Computed values

When an O atom (bonded to 2 Ga and 1 Zn; 3.62 Å from the defect) at interstitial H (charge -1; as a hydroxyl; nearest metals Ga at 2.3 Å, Ga at 2.6 Å, Zn at 2.6 Å, Ga at 2.7 Å and In at 2.9 Å) in non-crystalline In–Ga–Zn oxide with [In]:[Ga]:[Zn] = 3:2:1 is calculated with r²SCAN (remark: such values missed their lab check; a learned potential made the glass; it may ionize in a larger cell; metals trap two of the electrons, and in HSE06 such forms are almost never as stable as charge +1), the oxygen-17 quadrupolar coupling C_Q is 5.25 MHz and the asymmetry parameter η of the electric field gradient tensor is 0.61.
We ran r²SCAN on an O atom (bonded to 2 Ga and 1 Zn; 3.08 Å from the defect) at an O vacancy (charge 0; the missing O was bonded to 3 Ga; nearest metals Ga at 1.5 Å, Ga at 1.9 Å, Ga at 2.2 Å, Ga at 3.1 Å and Zn at 3.4 Å) in non-crystalline Ga-Zn oxide of metal composition Ga:Zn = 2:1 (remark: such values missed their lab check; a learned potential made the glass; includes a lasting rearrangement of the glass) and found that its oxygen-17 quadrupolar coupling C_Q is 5.34 MHz and its asymmetry parameter η of the electric field gradient tensor is 0.68.